- potassium neodymium tungstate (#12), neutral W vacancy defect (4-fold site), 24-atom supercell: DD-r2SCANH total spin moment per cell 6 μB, maximum spin magnetic moment on a single atom 2.706 μB
- zirconium trisulfide (#11), Fe atom occupying a S lattice site (site 1 of 3), doped with 4.17% iron: CAM-B3LYP total spin moment per cell 2 μB, maximum spin magnetic moment on a single atom 2.683 μB
- Rb<sub>2</sub>PdSSe (#36), neutral H at an interstitial site, 30-atom supercell: r2SCAN total spin moment per cell 1 μB, maximum spin magnetic moment on a single atom 0.247 μB
- Ti2TaMoCo8 (Pmm2), Zr substituting for Ti (next to 12 Co, 2 Ta and 2 Ti), 1 in 4: LDA (remark: doubtful) total spin moment per cell 0.000 μB
- HgGeF<sub>6</sub> (#148), Ag atom occupying a Hg lattice site, 1 out of 4: r2SCAN+D3(BJ)-ATM total spin moment per cell 1 μB, maximum spin magnetic moment on a single atom 0.636 μB
- Na<sub>2</sub>BeGeSe<sub>4</sub> (#82), neutral Se-on-Na antisite defect (site 2 of 2), 32-atom supercell: PBEsol+SOC (remark: doubtful) total spin moment per cell 0.971 μB, maximum spin magnetic moment on a single atom 0.277 μB
- germanium nitride (#159), Mn atom occupying a Ge lattice site (site 2 of 2), 1 out of 12: PBEsol total spin moment per cell 3 μB, maximum spin magnetic moment on a single atom 2.254 μB
- scheelite-type barium tungstate, Ce atom occupying a W lattice site, 1 out of 4: r2SCAN+SOC total spin moment per cell 1.961 μB, maximum spin magnetic moment on a single atom 0.397 μB, maximum on-site orbital magnetic moment (absolute value) 0.021 μB
- Ga2BiSbO8 (Cmmm), neutral Ga vacancy, 48-atom cell: PBEsol (remark: doubtful: the moment doesn't fit the electron count, so bands are partly filled on this k-mesh) total spin moment per cell 2.568 μB, maximum spin magnetic moment on a single atom 0.433 μB
- 1T-hafnium disulfide (#164), Mn atom occupying a Hf lattice site, 1 out of 9: r2SCAN+rVV10 total spin moment per cell 3 μB, maximum spin magnetic moment on a single atom 3.168 μB
- rubidium tetracyanoborate (#88), neutral Rb vacancy defect, 40-atom supercell: vdW-DF-cx total spin moment per cell 1 μB, maximum spin magnetic moment on a single atom 0.048 μB
- TiIrCoGe (#119), neutral Ti-on-Ge antisite defect, 32-atom supercell: PBEsol+SOC (remark: doubtful: the moment doesn't fit the electron count, so bands are partly filled on this k-mesh) total spin moment per cell 0.862 μB, maximum spin magnetic moment on a single atom 0.221 μB, maximum on-site orbital magnetic moment (absolute value) 0.009 μB
- cobalt (#225), substitutional Pb dopant, 1 out of 27: BLYP (remark: doubtful) total spin moment per cell 39.89 μB
- Li<sub>2</sub>SrAsH (#63), neutral Sr vacancy defect, 40-atom supercell: MS-B86bl (remark: doubtful: the moment doesn't fit the electron count, so bands are partly filled on this k-mesh) total spin moment per cell 0.713 μB, maximum spin magnetic moment on a single atom 0.054 μB
- In<sub>4</sub>PAsSb<sub>2</sub> (#115), Sn atom occupying a Sb lattice site, 1 out of 8: MS0 (remark: doubtful) total spin moment per cell 0.258 μB, maximum spin magnetic moment on a single atom 0.059 μB
- Y<sub>3</sub>AlO<sub>6</sub> (#148), neutral Y vacancy defect, 40-atom supercell: PBEsol total spin moment per cell 3 μB, maximum spin magnetic moment on a single atom 0.458 μB